First-principles data

## monoclinic AgMoCaSrO6 [Cm]
r²SCAN results
atomic volume: 13 Å3/atom

## MgPt5As [P4/mmm], Ag substituting for Mg, 1 in 4
r²SCAN results
lattice parameter along the a axis: 3.949 Å
unit-cell parameter c: 7.176 Å
average bond length at the dopant site (12 nearest neighbors): 2.823 Å
ΔV_atom/V_atom: 0.648 %

## TiZn6 [R-3m]
SevenNet-0 (machine-learned potential) results
remark: without LO-TO splitting
maximum zone-center phonon frequency (no LO-TO splitting): 220 cm-1

## LiCu3MnSe4 [P-43m], Cr substituting for Mn, 1 in 4
HSE06 results
net μ_spin per cell: 11 μ_B
largest atomic spin magnetic moment: 4.092 μ_B

## Tc2P3, slab model of the (100) surface, about 10 Å thick, with As for the outermost P
optB86b-vdW results
average DOS within approximately ±0.2 eV of the Fermi level: 0.623 states/eV per atom

## tetragonal TaTi [P4/nmm]
OFR2 results
remark: doubtful: it includes the strain energy of another functional's geometry
formation energy: 0.1 eV/atom

## monoclinic ZrHfSe3Te [C2/m], 2D slab, 3 layers
r2SCAN+D3(BJ) results
remark: doubtful: differences from other cells or methods may come from unequal k-meshes, smearings or other settings
energy of cleavage: 0.4 J/m²

## trigonal Sc3C2 [P-3m1]
r²SCAN results
lattice parameter along the a axis: 3.366 Å
unit-cell parameter c: 8.479 Å